Computed values

crystal	space group	method	calculated energy band gap [eV]	measured
CO2	R-3m	r²SCAN+rVV10	7.29	-
CdSb2Zn	P21/c	HSE06	0.46	-
BC18NSi20	Pmm2	HSE06	1.77	-
PPbTe3	R-3	HSE06+D3	1.27	-
NOTa	Pmn21	HSE06	2.08	NOTa (P21/c): band gap 2.5 eV
Bi2N7P3	P-421m	HSE06	3.02	-
As2Te5	Fdd2	HSE06	1.42	-
AgBaCuGeTe4	P31	r2SCAN	0.67	-